Computed values

TaRuO4 (100) (Cmmm), t_film = 6.4 Å by PBE => work function 4.88 eV
Ga4SnSiO10 (Amm2), N incorporated on the O sublattice (N_O) (site 2 of 6), dopant: N, 10% by LDA => computed widest gap near the Fermi level 1.129 eV, computed gap between filled and empty levels 0.058 eV